- aqueous cleavage of the Si-C bond of Si(OH)F2-CH2SiH3 (a cluster model of SiC or SiCO) by water (helped by ethylenediamine), explicit solvation by 3 further H2O, 1 mol dm⁻³ etchant, by an associative mechanism: ωB97M-V/SMD//B3LYP-D4 (remark: this method missed its lab check) gas-phase electronic energy component of the Gibbs free energy of activation at 25 °C 175.5 kJ/mol, implicit solvation term in ΔG‡ (25 °C) -38.4 kJ/mol, ZPE part of the Gibbs barrier (25 °C) -6.0 kJ/mol, ΔH‡_thermal (25 °C, excl. ZPE) -0.6 kJ/mol, activation entropy term −TΔS‡ at 25 °C 0.8 kJ/mol
- the aqueous cleavage of the Si-N bond of Si(OSiH3)3-NHSiH3 (a cluster model of silicon oxynitride) by F⁻ with NH4⁺, 3 further explicit waters, etchant at 1 mol/L, its parts already together, associative path: ωB97M-V/SMD//B3LYP-D4 (remark: this method missed its lab check; ωB97M-V's Si-N barriers are far below those from measured etch rates) gas-phase electronic energy component of the Gibbs free energy of activation at 25 °C -52.3 kJ/mol, implicit solvation term in ΔG‡ (25 °C) 33.4 kJ/mol, ZPE part of the Gibbs barrier (25 °C) 6.0 kJ/mol, ΔH‡_thermal (25 °C, excl. ZPE) -4.1 kJ/mol, activation entropy term −TΔS‡ at 25 °C 68.1 kJ/mol
- the aqueous cleavage of the Ge-Ge bond of GeH2-Ge on an edge of a ten-atom cage cut from germanium and capped with H, as on a (100) face (a cluster model of germanium) by water, 3 further explicit waters, in pure water, direct path with no adduct: ωB97M-V/SMD//B3LYP-D4 (remark: this method missed its lab check; rough, as its top isn't a saddle; ωB97M-V's barriers for Ge and SiGe are far above those from measured etch rates) gas-phase electronic energy component of the Gibbs free energy of activation at 25 °C 216.6 kJ/mol, implicit solvation term in ΔG‡ (25 °C) -89.9 kJ/mol, ZPE part of the Gibbs barrier (25 °C) -2.7 kJ/mol, ΔH‡_thermal (25 °C, excl. ZPE) 2.5 kJ/mol, activation entropy term −TΔS‡ at 25 °C 38.1 kJ/mol
- Si–O bond cleavage in Si(OH)3-OH by F⁻ in aqueous solution, explicit solvation by 2 further H2O, 1 mol dm⁻³ etchant, by an associative mechanism: ωB97M-V/SMD//B3LYP-D4 (remark: this method missed its lab check) gas-phase electronic energy component of the Gibbs free energy of activation at 25 °C 59.6 kJ/mol, implicit solvation term in ΔG‡ (25 °C) 8.1 kJ/mol, ZPE part of the Gibbs barrier (25 °C) -5.1 kJ/mol, ΔH‡_thermal (25 °C, excl. ZPE) -1.8 kJ/mol, activation entropy term −TΔS‡ at 25 °C 4.0 kJ/mol
- rupture of the Si–N linkage upon OH⁻ attack on Si(OH)3–NH2 (a molecular model of silicon nitride) in aqueous media, explicit solvation by 6 further H2O, 1 mol dm⁻³ etchant, by an associative mechanism: ωB97M-V/SMD//B3LYP-D4 (remark: this method missed its lab check; ωB97M-V's Si-N barriers are far below those from measured etch rates) gas-phase electronic energy component of the Gibbs free energy of activation at 25 °C 90.1 kJ/mol, implicit solvation term in ΔG‡ (25 °C) -36.9 kJ/mol, ZPE part of the Gibbs barrier (25 °C) -2.5 kJ/mol, ΔH‡_thermal (25 °C, excl. ZPE) -0.5 kJ/mol, activation entropy term −TΔS‡ at 25 °C -0.7 kJ/mol
- the aqueous cleavage of the Si-O bond of Si(CH2CH2CF3)(OH)2-OSiH3 (a cluster model of a low-k film or a silane's monolayer) by HF with H3O⁺, 3 further explicit waters, etchant at 1 mol/L, its parts already together, associative path: ωB97M-V/SMD//B3LYP-D4 (remark: this method missed its lab check) gas-phase electronic energy component of the Gibbs free energy of activation at 25 °C -29.9 kJ/mol, implicit solvation term in ΔG‡ (25 °C) 18.8 kJ/mol, ZPE part of the Gibbs barrier (25 °C) 17.3 kJ/mol, ΔH‡_thermal (25 °C, excl. ZPE) -4.1 kJ/mol, activation entropy term −TΔS‡ at 25 °C 68.4 kJ/mol
- the aqueous cleavage of the Si-O bond of Si(CH3)2-O in the ring Si(CH3)2O(SiH2O) (a cluster model of a low-k organosilicate) by acid hydrolysis with H3O⁺, 3 further explicit waters, etchant at 1 mol/L, associative path: ωB97M-V/SMD//B3LYP-D4 (remark: this method missed its lab check; probably too high, as the hydronium must stay beside the bond) gas-phase electronic energy component of the Gibbs free energy of activation at 25 °C -38.8 kJ/mol, implicit solvation term in ΔG‡ (25 °C) 26.2 kJ/mol, ZPE part of the Gibbs barrier (25 °C) 4.6 kJ/mol, ΔH‡_thermal (25 °C, excl. ZPE) -2.9 kJ/mol, activation entropy term −TΔS‡ at 25 °C 58.8 kJ/mol
- aqueous cleavage of the Si-H bond of Si-H on the dimer of a nine-atom cage cut from Si(100) and capped with H (a cluster model of silicon) by OH⁻ with N(CH3)4⁺, reactants plus 3 explicit H2O, preformed etchant complex conc. 1 M, associative mechanism: ωB97M-V/SMD//B3LYP-D4 (remark: this method missed its lab check) gas-phase electronic energy component of the Gibbs free energy of activation at 25 °C -73.6 kJ/mol, implicit solvation term in ΔG‡ (25 °C) 91.0 kJ/mol, ZPE part of the Gibbs barrier (25 °C) -7.8 kJ/mol, ΔH‡_thermal (25 °C, excl. ZPE) 1.6 kJ/mol, activation entropy term −TΔS‡ at 25 °C 54.7 kJ/mol